DFT results

[LAK on r2SCAN geometries] amorphous In-Ga mixed oxide with a molar In-to-Ga ratio of 3:1, H atom (neighbours In at 1.99 Å (which has 3 O), In at 2.09 Å (5 O), In at 2.31 Å (5 O); nearest O at 2.42 and 2.48 Å) at an O vacancy with one H 2.6 Å away (charge -1; as H on metal; the missing O was bonded to 3 In; the metals nearest to the vacant site are In at 1.6 Å, In at 2.2 Å, In at 2.5 Å, In at 2.8 Å and Ga at 3.0 Å) (remark: such values missed their lab check, which had only other elements; a learned potential made the glass; it may ionize in a larger cell; metals trap two of the electrons, and in HSE06 such forms are almost never as stable as charge +1): ²H quadrupole coupling constant C_Q = -0.030 MHz, electric field gradient asymmetry parameter = 0.70
[HSE06 on r2SCAN geometries] amorphous In-Zn mixed oxide with a molar In-to-Zn ratio of 2:1, H atom (neighbours In at 1.87 Å (which has 5 O), In at 1.99 Å (5 O); nearest O at 2.45 and 2.68 Å) at an O vacancy holding two H (charge 0; as two H on metals; the missing O was bonded to 4 In; nearest metals In at 1.9 Å, In at 2.1 Å, In at 2.4 Å, In at 2.6 Å and In at 3.4 Å) (remark: such values missed their lab check, which had only other elements; a learned potential made the glass): ²H quadrupole coupling constant C_Q = 0.059 MHz, electric field gradient asymmetry parameter = 0.15
[LAK on r2SCAN geometries] amorphous In2O3, H atom (neighbours In at 1.85 Å (which has 5 O); nearest O at 2.69 and 2.76 Å) at interstitial H (charge -1; as H on metal; nearest metals In at 1.9 Å, In at 2.8 Å, In at 2.8 Å, In at 3.1 Å and In at 3.5 Å) (remark: such values missed their lab check, which had only other elements; a learned potential made the glass; usually not the lowest form at this charge): ²H quadrupole coupling constant C_Q = 0.043 MHz, electric field gradient asymmetry parameter = 0.16
[LAK on r2SCAN geometries] amorphous oxide with a metal composition of In:Ga:Zn = 1:1:2, H atom (neighbours Zn at 1.63 Å (which has 3 O), In at 1.87 Å (5 O); nearest O at 2.48 and 2.49 Å) at interstitial H (charge -1; as H on metal; nearest metals Zn at 1.6 Å, In at 1.9 Å, Ga at 2.5 Å, Ga at 3.0 Å and Ga at 3.4 Å) (remark: such values missed their lab check, which had only other elements; a learned potential made the glass; usually not the lowest form at this charge; includes a lasting rearrangement of the glass): ²H quadrupole coupling constant C_Q = 0.073 MHz, electric field gradient asymmetry parameter = 0.25
[LAK on r2SCAN geometries] amorphous In-Ga mixed oxide with a molar In-to-Ga ratio of 2:1, H atom (neighbours Ga at 1.56 Å (which has 3 O), In at 2.22 Å (4 O); nearest O at 2.43 and 2.44 Å) at an O vacancy with one H 2.8 Å away (charge -1; as H on metal; the missing O was bonded to 2 In and 2 Ga; the metals nearest to the vacant site are In at 1.8 Å, Ga at 1.9 Å, In at 2.2 Å, Ga at 2.5 Å and Ga at 3.6 Å) (remark: such values missed their lab check, which had only other elements; a learned potential made the glass; metals trap two of the electrons, and in HSE06 such forms are almost never as stable as charge +1; includes a lasting rearrangement of the glass): ²H quadrupole coupling constant C_Q = 0.089 MHz, electric field gradient asymmetry parameter = 0.12
[LAK on r2SCAN geometries] amorphous In-Ga-Zn oxide (In:Ga:Zn = 3:2:1), H atom (neighbours Ga at 1.51 Å (which has 3 O); nearest O at 2.65 and 2.67 Å; H at 2.10 Å) at an O vacancy holding two H (charge 0; as two H on metals; the missing O was bonded to 1 In and 2 Ga; nearest metals Ga at 2.1 Å, In at 2.1 Å, Ga at 2.4 Å, Ga at 3.2 Å and In at 3.7 Å) (remark: such values missed their lab check, which had only other elements; a learned potential made the glass): ²H quadrupole coupling constant C_Q = 0.090 MHz, electric field gradient asymmetry parameter = 0.03
[DFT-r2SCAN] amorphous In-Ga-Zn oxide (In:Ga:Zn = 1:1:4), H atom (neighbours Ga at 1.61 Å (which has 3 O), Zn at 1.80 Å (3 O); nearest O at 2.78 and 2.81 Å) at an O vacancy holding one H (charge -1; as H on metal; the missing O was bonded to 1 In, 1 Ga and 2 Zn; nearest metals Ga at 1.9 Å, Zn at 2.1 Å, In at 2.4 Å, Zn at 2.6 Å and In at 3.3 Å) (remark: such values missed their lab check, which had only other elements; a learned potential made the glass; it may ionize in a larger cell; metals trap two of the electrons, and in HSE06 such forms are almost never as stable as charge +1): ²H quadrupole coupling constant C_Q = 0.069 MHz, electric field gradient asymmetry parameter = 0.34
[DFT-r2SCAN] amorphous oxide with a metal composition of In:Ga:Zn = 5:1:6, H atom (neighbours Zn at 1.66 Å (which has 3 O), Zn at 1.79 Å (4 O); nearest O at 2.59 and 2.77 Å) at interstitial H (charge -1; as H on metal; nearest metals Zn at 1.7 Å, Zn at 1.8 Å, Zn at 2.9 Å, Zn at 2.9 Å and In at 3.1 Å) (remark: such values missed their lab check, which had only other elements; a learned potential made the glass; usually not the lowest form at this charge): ²H quadrupole coupling constant C_Q = 0.059 MHz, electric field gradient asymmetry parameter = 0.30